Simulation summary

formula	symmetry	system	functional	remark	result
V2NiPd5	I4/mmm	-	DFT (LDA)	-	density of states within about 0.4 eV of the Fermi energy 1.086 states/eV per atom; degree of spin polarisation around EF 71.02 %; largest local magnetic moment (spin contribution) 1.185 Bohr magnetons
V2Pd8NiRu	C2/m, monoclinic	ε_[010] = +0.8%, uniaxial	hybrid DFT (HSE06)	-	density of states within about 0.4 eV of the Fermi energy 0.695 states/eV per atom; strain-induced change in total energy 0.445 meV per atom; uniaxial normal stress (compression negative) 1.199 GPa
Ta3NbW2Zn2	I4mm, tetragonal	-	DFT-PBEsol	-	density of states within about 0.4 eV of the Fermi energy 0.496 states/eV per atom; isotropic shear modulus μ (Hill approximation) 95.65 GPa; VRH-averaged elastic modulus E 248.8 GPa; highest Gamma-point phonon wavenumber of the calculated cell 231.8 1/cm; mixing energy relative to Nb2WZn and Ta2WZn in the P4/mmm structure 0.184 meV per atom; Hill-averaged Poisson ratio 0.301
Pt3Cu2Ga	P2/m	-	DFT (r2SCAN)	-	density of states within about 0.4 eV of the Fermi energy 0.365 states/eV per atom; highest Gamma-point phonon wavenumber of the calculated cell 228.3 1/cm
In2Al4P5Bi	P3m1, trigonal	-	optB88-vdW	-	density of states within about 0.4 eV of the Fermi energy 0.064 states/eV per atom
LaPb3	R-3m	-	HISS	doubtful	density of states within about 0.4 eV of the Fermi energy 0.547 states/eV per atom
HfTi4Se10	P-3m1, trigonal	using the HfZr4Se10 cell parameters	DFT-PBEsol	-	density of states within about 0.4 eV of the Fermi energy 0.524 states/eV per atom
Ti2MoAlC2	P3m1, trigonal	-	DFT (LDA)	-	density of states within about 0.4 eV of the Fermi energy 0.382 states/eV per atom